Calculated properties

KAg<sub>2</sub>GeTe<sub>4</sub> (I-42m) by DFT (r2SCAN) -> formation energy -0.32 eV/atom